First-principles data

1. wurtzite zinc(II) oxide [P63mc, No. 186], Cu-In pair (Cu_Zn–In_Zn), charge +1, spin 1/2, about C1 symmetry, nucleus: Cu with 4 O at 1.91 to 2.14 Å, part of the defect and with the most spin: HSE06 (remark: transition-metal guests' couplings missed their lab check; the orbital term is left out, and may be large) dipolar ⁶³Cu hyperfine coupling A_dip (A∥ = A_iso + 2A_dip) -287 MHz